Computed values

[RPBE at r2SCAN's lattice] diamond cubic Si [Fd-3m], Se on Si's site next to interstitial H, charge 0, C3v symmetry: H–Si bond length at the defect (64-site supercell, single k-point) = 1.542 Å
[HSE06 at r2SCAN's lattice] 4H-carborundum [#186], H–Cl complex (Hᵢ–Cl(C)), 4H polytype, charge +2, Cs symmetry (remark: the structure may be metastable in r2SCAN): bond length r(H–Si) in the defect centre = 1.472 Å
[HSE06 at r2SCAN's lattice] alpha-quartz silicon(IV) oxide, H–S complex (Hᵢ–S(O)), charge -1, C1 symmetry: bond length r(H–Si) in the defect centre = 1.483 Å